DFT results

Pd diffusion in bulk Cu was studied in DFT (PBEsol) (remark: the same calculation in r2SCAN missed its lab check), where its total activation energy for diffusion equals 2.21 eV.
Within RPBE, Sn diffusion along the coincidence interface of Cu(111) with C-terminated 3C-SiC(-1-1-1) (13:9 coincidence cell, rotation angle 13.9°, SiC strained by -1.4% and -1.4%) (remark: the same calculation in r2SCAN missed its lab check; an idealized interface) is found to have a Q along [-101] (formation + migration) of 1.38 eV, a Q along [1-21] (formation + migration) of 1.38 eV, a minimum activation energy over directions, referenced to bulk diffusion of -0.07 eV and a segregation-corrected activation energy difference, Q<sub>gb</sub> + E<sub>seg</sub> − Q<sub>bulk</sub> (easiest direction) of -0.38 eV.
Within r2SCAN meta-GGA, carbon diffusion along the (10-11)[1-210] symmetric tilt grain boundary in hexagonal close-packed ruthenium (remark: this method missed its lab check) is found to have a Q along [1-210] (formation + migration) of 1.01 eV, a Q along [10-1-2] (formation + migration) of 1.87 eV, a minimum activation energy over directions, referenced to bulk diffusion of -0.44 eV and a segregation-corrected activation energy difference, Q<sub>gb</sub> + E<sub>seg</sub> − Q<sub>bulk</sub> (easiest direction) of -0.89 eV.
Within RPBE, N transport along the Σ5 (001) twist grain boundary in fcc Ir (remark: the same calculation in r2SCAN missed its lab check) is found to have a Q along [310] (formation + migration) of 1.58 eV, a Q along [-130] (formation + migration) of 1.58 eV, a minimum activation energy over directions, referenced to bulk diffusion of -0.43 eV and a segregation-corrected activation energy difference, Q<sub>gb</sub> + E<sub>seg</sub> − Q<sub>bulk</sub> (easiest direction) of -1.91 eV.
Re migration along a Σ3 [1-10](112) symmetric tilt boundary of bcc-W was studied in r2SCAN meta-GGA (remark: this method missed its lab check), where its Q along [1-10] (formation + migration) equals 4.92 eV, its Q along [11-1] (formation + migration) equals 4.73 eV, its minimum activation energy over directions, referenced to bulk diffusion equals -0.58 eV and its segregation-corrected activation energy difference, Q<sub>gb</sub> + E<sub>seg</sub> − Q<sub>bulk</sub> (easiest direction) equals -0.83 eV.
Within DFT (PBEsol), oxygen interfacial diffusion at the coincidence-lattice interface of Cu(111) against Al-terminated Al<sub>2</sub>O<sub>3</sub>(0001) in its α phase (13:4 coincidence cell, rotation angle 13.9°, Al<sub>2</sub>O<sub>3</sub> strained by -4.2% and -4.2%) (remark: the same calculation in r2SCAN missed its lab check; an idealized interface; the cell's two interfaces act on each other across the thin layer) is found to have a Q along [-101] (formation + migration) of 1.73 eV, a Q along [1-21] (formation + migration) of 1.73 eV, a minimum activation energy over directions, referenced to bulk diffusion of 1.16 eV and a segregation-corrected activation energy difference, Q<sub>gb</sub> + E<sub>seg</sub> − Q<sub>bulk</sub> (easiest direction) of -1.42 eV.
B diffusion along the coincidence interface of Rh(111) with N-terminated wurtzite AlN(000-1) (4:3 coincidence cell, rotation angle 30°, AlN strained by -0.1% and -0.1%) was studied in r2SCAN meta-GGA (remark: this method missed its lab check; an idealized interface), where its Q along [-101] (formation + migration) equals 1.45 eV, its Q along [1-21] (formation + migration) equals 1.45 eV, its minimum activation energy over directions, referenced to bulk diffusion equals -0.72 eV and its segregation-corrected activation energy difference, Q<sub>gb</sub> + E<sub>seg</sub> − Q<sub>bulk</sub> (easiest direction) equals -1.12 eV.
bulk diffusion of S in Rh was studied in RPBE (remark: the same calculation in r2SCAN missed its lab check), where its total activation energy for diffusion equals 2.07 eV.